We ran r2SCAN+rVV10//rev-vdW-DF2 on CH2C(C)CH(a) → CHC(C)CH(a) + H(a) on the Mo(111) facet (remark: not checked against measurements) and found that its surface reaction energy ΔE, each adsorbate in its own cell is -0.20 eV. We ran rev-vdW-DF2 on the reaction Rh(hfac)* → Rh(CF3C(O)CC(CF3)O)* + H* on Rh(211) (hfac: hexafluoroacetylacetonate) (remark: this method puts whole depositions too far uphill) and found that its surface reaction energy ΔE, each adsorbate in its own cell is 0.05 eV. When the reaction Ti(CH3CH(CH2)CH3)Br3* + H* → TiBr3* + CH3CH(CH3)CH3* on Al-terminated γ-TiAl(110) is calculated with RPBE//rev-vdW-DF2 (remark: this method puts whole depositions too far uphill; may include the slab's own magnetism), the surface reaction energy ΔE, each adsorbate in its own cell is -0.62 eV. When the reaction BH2* → BH* + H* (decomposition of an adsorbed fragment; the group's H moves to a surface Si atom that is three or more bonds from its site, and its B atom bonds to a surface Si atom that is two bonds from its site) at the two atoms of one dimer (Si-BH2 and Si-H) on otherwise clean Si(001)-2×1, with one P atom just under the site (2.36 nm² cell) is calculated with HSE06-D3(BJ)//r2SCAN+rVV10 (remark: not checked against measurements; its electronic state is in doubt; the surface rearranged as it relaxed), the energy of reaction is 0.30 eV and the reaction energy for forming the product at the most favorable site found is -0.39 eV. We ran r2SCAN+rVV10 on the reaction GeH4 → GeH3* + H* (with the H going to the surface's O, opening one of the surface's Si-O bonds) on SiO2 (amorphous, dried, strained exposed Si, 1.4 free OH/nm²) (slab cell with a surface area of 1.45 nm²) (remark: not checked against measurements; one patch of a glass that a learned potential made; the slab has a lower form) and found that its final-state energy with products adsorbed, relative to reactants at infinite separation is -1.10 eV. When the reaction Ru(dmpd)2 → C14H21Ru* + H* (by C-H scission; Ru(dmpd)2 = bis(2,4-dimethylpentadienyl)ruthenium) on clean TiSi2(001) with the C54 structure (slab cell with a surface area of 1.57 nm²) is calculated with RPBE//r2SCAN+rVV10 (remark: not checked against measurements; other bonds change too; the slab has a lower form), the energy of the adsorbed products relative to the separated reactants, with surface annealing is -0.26 eV. We ran HSE06-D3(BJ)//r2SCAN+rVV10 on the reaction BCl3 → BCl2* + Cl* (opening one of the surface's Si-Si bonds) on Si(100)-(2×1), with one H on each dimer atom (1.18 nm² cell) (remark: not checked against measurements) and found that its energy of the adsorbed products relative to the separated reactants, with surface annealing is -0.30 eV. When the etch step *ReF2 + *F → ReF3(g) (the Re is an adatom, and takes F from the terrace) on Re(0001) with its terrace covered by 3.8 F per nm² (A = 1.05 nm² per surface cell) is calculated with RPBE//r2SCAN+rVV10 (remark: not checked against measurements; a structure isn't fully relaxed), the reaction energy with the products still adsorbed is -0.02 eV.